Calculated properties

1. NiO$_6$Sc$_2$V (space group P2$_1$/c, no. 14): MACE-MPA-0 (machine-learned potential) lowest q = 0 optical phonon frequency ν$_{opt}$ (minus sign if imaginary) 101.7 cm⁻¹
2. AlHgInSe$_2$Te$_2$ (space group C2, no. 5): MACE-MPA-0+D3(BJ) (machine-learned potential) lowest q = 0 optical phonon frequency ν$_{opt}$ (minus sign if imaginary) 37.68 cm⁻¹
3. Co4Mo3 (space group I4/mmm): EAM (force field) (remark: doubtful: it relaxed to a cell whose proportions differ from the given one's by over 8%) lowest q = 0 optical phonon frequency ν$_{opt}$ (minus sign if imaginary) 92.42 cm⁻¹
4. Br$_6$In$_2$W (space group Fm$\bar{3}$m, no. 225): MACE-MPA-0 (machine-learned potential) lowest q = 0 optical phonon frequency ν$_{opt}$ (minus sign if imaginary) -35.35 cm⁻¹
5. Cd$_4$Ga$_6$O$_{12}$S (space group I$\bar{4}$3m, no. 217): SevenNet-l3i5+D3(BJ) (machine-learned potential) lowest q = 0 optical phonon frequency ν$_{opt}$ (minus sign if imaginary) 63.39 cm⁻¹
6. InMn$_2$PbPd$_4$ (space group R$\bar{3}$m, no. 166): MACE-MPA-0 (machine-learned potential) lowest q = 0 optical phonon frequency ν$_{opt}$ (minus sign if imaginary) 48.12 cm⁻¹
7. Cu$_8$Ir (space group I4/mmm, no. 139): SevenNet-l3i5 (machine-learned potential) lowest q = 0 optical phonon frequency ν$_{opt}$ (minus sign if imaginary) 111.9 cm⁻¹
8. Co5Al4Pb (space group P4/mmm): PET-OMat-S (machine-learned potential) lowest q = 0 optical phonon frequency ν$_{opt}$ (minus sign if imaginary) 44.00 cm⁻¹
9. Au$_2$CNPb$_4$Rh$_2$ (space group I4/mmm, no. 139): MACE-MPA-0 (machine-learned potential) lowest q = 0 optical phonon frequency ν$_{opt}$ (minus sign if imaginary) -71.94 cm⁻¹
10. Ge$_3$Ir$_7$Si (space group P$\bar{6}$m2, no. 187): MACE-MPA-0 (machine-learned potential) lowest q = 0 optical phonon frequency ν$_{opt}$ (minus sign if imaginary) -57.14 cm⁻¹
11. Sr2Ni3ZnGa4 (space group P-4m2): DFT-PBEsol lowest q = 0 optical phonon frequency ν$_{opt}$ (minus sign if imaginary) 48.55 cm⁻¹
12. FeIr$_2$Mo (space group Pmmm, no. 47): DFT-PBEsol (remark: not the ground state) lowest q = 0 optical phonon frequency ν$_{opt}$ (minus sign if imaginary) 112.6 cm⁻¹
13. Ge$_2$STe (space group R3m, no. 160), -0.75% biaxial strain in the (0001) plane: optB88-vdW lowest q = 0 optical phonon frequency ν$_{opt}$ (minus sign if imaginary) 61.25 cm⁻¹
14. Al$_2$C$_2$Cr$_3$Ta (space group P3m1, no. 156): hybrid DFT (HSE06) lowest q = 0 optical phonon frequency ν$_{opt}$ (minus sign if imaginary) 93.89 cm⁻¹
15. Ta3Co4Ge2Si2 (space group Immm): MACE-MPA-0 (machine-learned potential) lowest q = 0 optical phonon frequency ν$_{opt}$ (minus sign if imaginary) 80.26 cm⁻¹
16. Co$_5$Cu$_2$V (space group I4/mmm, no. 139): SevenNet-0 (machine-learned potential) lowest q = 0 optical phonon frequency ν$_{opt}$ (minus sign if imaginary) -27.93 cm⁻¹